According to HSE, amorphous oxide of gallium and tin, metal atomic ratio 1:1 (remark: a learned potential made the glass; not checked against measurements) has a mean effective mass of electrons of 0.270 m_e.